First-principles data

1. CdZnGe2As4 (P1): PBEsol volume per atom 23.6 Å^3/atom
2. Ag3RhSr4 (R-3m): PBEsol compression modulus 38 GPa
3. RuPd4NiSi3 (Amm2): optB86b-vdW (remark: doubtful: it includes the strain energy of another functional's geometry) enthalpy of formation -0.55 eV atom⁻¹
4. ordered Ge0.5Si0.5O2 (Cmmm): QSGW calculated energy gap 7.23 eV